Computed values

Task: estimate the DFT-HSE06 result for the (10-10) surface of intermetallic TaV2 (No. 194) (4.4 Å thick film).
Answer: mean density of states in a window of roughly ±0.2 eV centred on EF 0.744 states/eV per atom